[PBEsol] SrCa3O4 [Pm-3m], +3% biaxial strain in the (001) plane, other dimensions held: lowest zone-center optical phonon frequency (negative if imaginary) = 117.5 cm-1, mean high-frequency relative permittivity = 3.855, long-wavelength index of refraction (isotropic average) = 1.963, extraordinary minus ordinary refractive index = 0.005
[rVV10] TiTe3 [P21/m]: formation enthalpy = -0.44 eV/atom
[HSE03+SOC] monoclinic CsSnFBr₂ [P2₁/m], at 3 GPa: calculated band gap Eg = 3.41 eV
[WC] Ba6SrCa2Zn3 [Cmm2] (remark: doubtful: it includes the strain energy of another functional's geometry): energy relative to the composition-weighted average of Ba₂SrZn and Ba₂CaZn in their P4mm forms = 1.337 meV atom⁻¹
[SevenNet-l3i5 (machine-learned potential)] orthorhombic CaInI₃ [Cmcm]: mean atomic volume = 43.5 Å³/atom
[r2SCAN] NaKSe [R-3m] (remark: doubtful): orientationally averaged effective hole mass (harmonic average) = 2.253 m_0
[PBEsol] SnGeSe4 [Cmmm]: formation enthalpy = -0.04 eV/atom
[LDA] rhombohedral InGaAl₂N₄ [R3m], -3.6% biaxial strain in the (0001) plane: strain energy Es = 41.96 meV atom⁻¹, average in-plane stress (tensile positive) = -16.64 GPa
[HSEsol] orthorhombic YNiB₂ [Amm2], +2.25% uniaxial strain along [100], other dimensions held (remark: without LO-TO splitting): highest phonon wavenumber at q = 0 (without LO–TO splitting) = 1027 cm-1
[HISS] monoclinic PbGe₂Si₅ [Cm]: calculated band gap Eg = 0.74 eV
[r2SCAN] trigonal VWP₂ [P3̄m1]: calculated band gap Eg = 0.00 eV
[DD-RSH-CAM] orthorhombic Cu₆SnWSe₄S₄ [Imm2], +1.6% biaxial strain in the (010) plane: calculated band gap Eg = 1.80 eV